Computed values

RbLiBa2Hg2Se2S2F2 (space group C2/m); r²SCAN+rVV10; atomic volume 24.3 Å³ per atom
CoOsO4 (space group C2/m); r2SCAN; atomic volume 9.5 Å³ per atom